When the Mo₄Nb₅ (101̄0) surface in P3̄m1, no. 164 (7.8 Å film) is calculated with r²SCAN, the density of states within about 0.2 eV of the Fermi level is 0.872 states/eV per atom. We ran MGGAC on the LaPdRuSi₂ (100) surface in I4̄m2, no. 119 (8.2 Å film) (remark: doubtful) and found that its density of states within about 0.2 eV of the Fermi level is 0.491 states/eV per atom. We ran LDA on a two-dimensional structure of HfNbS₈Sn₂ in Pm, no. 6 (2 layers) and found that its density of states within about 0.2 eV of the Fermi level is 0.349 states/eV per atom. We ran r²SCAN on the (11-20) surface of NbCuSe2 in P63mc (5.3 Å film) and found that its density of states within about 0.2 eV of the Fermi level is 0.430 states/eV per atom. We ran HSEsol+SOC on BaAu3Si in I4mm and found that its density of states within about 0.2 eV of the Fermi level is 0.336 states/eV per atom. We ran HSEsol on a (001) film of Ca3Mg2In2 (about 10 Å thick (on the ordered crystal's own axes), with Sr for the outermost Ca) and found that its density of states within about 0.2 eV of the Fermi level is 0.499 states/eV per atom. When a (110)-oriented film of Cu₈Sb (about 11 Å thick, with Ag for the outermost Cu) is calculated with PBEsol, the density of states within about 0.2 eV of the Fermi level is 0.338 states/eV per atom. We ran r²SCAN on a (101̄1)-oriented film of Ir₃Sn₄ (about 7 Å thick, with Si for the outermost Sn) (remark: doubtful) and found that its density of states within about 0.2 eV of the Fermi level is 0.367 states/eV per atom.